First-principles data

clean wurtzite ZnO(101̄0), ordered monolayer of the phosphonic acid C11H26NO3P (R-PO(OH)2 → RPO3H* + H*, R = 11-aminoundecyl, H* on a surface anion)
functional: BEEF-vdW on rev-vdW-DF2 geometries
remark: not checked against measurements; a small difference, which magnifies errors; at one density or more, a proton has passed between the heads, so the equation gives their average form
energy change per molecule added on taking the packing density from 2.98 to 3.98 per nm² (negative if energy is released): -2.0 eV

bare β-Mo₂N(001), ordered monolayer of the carboxylic acid C13H26O2 (R-COOH → RCOO* + ½ H2, R = dodecyl)
functional: optB88-vdW on rev-vdW-DF2 geometries
remark: not checked against measurements; r2SCAN+rVV10's magnetism here may be an artefact; the uncoated surface has a lower, rebuilt form; a small difference, which magnifies errors
energy change per molecule added on taking the packing density from 3.69 to 5.54 per nm² (negative if energy is released): -4.1 eV

clean Co(0001), ordered monolayer of the carboxylic acid C13H23F3O2 (R-COOH → RCOO* + ½ H2, R = 12,12,12-trifluorododecyl)
functional: rev-vdW-DF2
remark: not checked against measurements; a small difference, which magnifies errors
energy change per molecule added on taking the packing density from 3.17 to 3.81 per nm² (negative if energy is released): -1.9 eV
energy change per molecule added on taking the packing density from 3.81 to 4.76 per nm² (negative if energy is released): -2.0 eV

clean Ag(111), ordered monolayer of the phosphonic acid C11H25O3P (R-PO(OH)2 → RPO3H* + ½ H2, R = undecyl)
functional: r²SCAN+rVV10 on rev-vdW-DF2 geometries
remark: not checked against measurements; a small difference, which magnifies errors
energy change per molecule added on taking the packing density from 3.47 to 3.97 per nm² (negative if energy is released): -2.8 eV
energy change per molecule added on taking the packing density from 3.97 to 4.63 per nm² (negative if energy is released): -2.0 eV